Simulation summary

Within r2SCAN, LaMgAg2 (Fm-3m) is found to have an interband imaginary permittivity ε″ at 3 eV of 6.4 and an interband imaginary permittivity ε″ at 5 eV of 8.2.

Within r2SCAN+rVV10, beta′-As₂Te₃ is found to have a ⟨q_Bader⟩(As) of 0.19 e and a ⟨q_Bader⟩(Te) of -0.13 e.

ZrNbW6 (P4/mmm) was studied in r2SCAN, where its worst-axis ρ_0λ equals 8.77 ×10⁻¹⁶ Ω m².

Within r2SCAN, MnPd₂Pt₅ (I4/mmm, #139) is found to have a magnitude of the Mn spin magnetic moment with spin-orbit coupling of 4.06 Bohr magnetons, a magnitude of the Pd spin magnetic moment with spin-orbit coupling of 0.17 Bohr magnetons, a magnitude of the Pt spin magnetic moment with spin-orbit coupling of 0.20 Bohr magnetons and a net spin moment μ_S from a spin-orbit calculation of 5.40 μB per formula unit.

CaPd4Zn2In (R-3m) was studied in r2SCAN, where its σ_abs/V for a small spherical nanoparticle in water at λ = 400–700 nm equals 29 μm²/μm³ and its σ_abs/V for a small spherical nanoparticle in water at λ = 700–1350 nm equals 5.0 μm²/μm³.

Within r2SCAN, Mg₇Al₁₃ (P-3m1, #164) is found to have an ω_p of 5.37 eV, a r.m.s. Fermi speed of 7.69 ×10⁵ m/s, a ρλ of 14.1 ×10⁻¹⁶ Ω m², a plasma frequency along the direction where it is lowest of 4.70 eV, a maximum Drude plasma frequency of 5.68 eV and a product of bulk resistivity and mean free path (ρ_0λ) along the optimal axis of 12.8 ×10⁻¹⁶ Ω m².

Within r2SCAN, YGe₂ (Cmcm, #63) is found to have a density of states at the Fermi energy of 0.43 per eV per atom.

Within r2SCAN + spin-orbit coupling, BaZnCl₄ (Pnna, #52) is found to have an energy separation of the spin-split valence bands of 0.00 meV, a valence-band spin-splitting coefficient α of 0.00 eV Å, a spin splitting of the conduction band of 0.00 meV and a CB spin-splitting coefficient α of 0.00 eV Å.

C4H7Al3FN2O12P3 (P-1) was studied in r2SCAN+rVV10, where its ⟨q_Bader⟩(F) equals -0.91 e.

C₁₁H₈CdClN₃S (P-1, #2) was studied in r2SCAN+rVV10, where its conduction-band density-of-states effective mass equals 7.9 m_e, its conduction band effective density of states N_c at 300 K equals 5.6e+20 per cm³, its ΔE to next CB equals 0.10 eV, its effective hole mass equals 5.9 m_e, its valence-band density-of-states effective mass equals 6.0 m_e and its valence-band effective DOS at 300 K equals 3.7e+20 per cm³.

Y₄Ga₂O (I4/mmm, #139) was studied in r2SCAN, where its shear modulus equals 51.8 GPa, its Young's modulus equals 127 GPa, its Poisson ratio (ν) equals 0.23, its density equals 5.26 g/cm^3, its modulus of hydrostatic compression equals 76.7 GPa and its elastic anisotropy (universal index) equals 0.19.

Within HSE06, AgCu₄(PO₄)₃ (C2/c, #15) is found to have a maximum absolute site-projected moment within Cu spheres of 0.80 Bohr magnetons.

Within r2SCAN, V₄MnGa (P4/mmm, #123) is found to have a partial DOS of V 3d states at E_F per eV and V atom of 0.93, a partial DOS of Mn 3d states at E_F per eV and Mn atom of 0.17, a partial DOS of Ga 4s states at E_F per eV and Ga atom of 0.006 and a partial DOS of Ga 4p states at E_F per eV and Ga atom of 0.14.

Within r2SCAN, ScIrSn₂ (Cmcm, #63) is found to have a C11 of 172 GPa, a C12 of 74.9 GPa, a C13 of 119 GPa, a C22 of 201 GPa, a C23 of 91.8 GPa and a C33 of 145 GPa.

Y₄Ru₂Cu (R-3m, #166) was studied in r2SCAN, where its atomic volume equals 22 Å^3/atom.

Fr₂KMn₂F₇ (I4/mmm, #139) was studied in r2SCAN+U, where its magnetic moment per atom equals 0.0 Bohr magnetons per atom.